Computed values

Formula & Space group & Theory & Remark & InAl$_{2}$As$_{3}$–GaAl$_{2}$As$_{3}$ mixing energy (Imm2 endmembers as reference) [meV per atom] \\
\hline
Al$_4$GaInAs$_6$ & Cm, No. 8 & LDA & doubtful: it includes the strain energy of another functional's geometry & 2.921 \\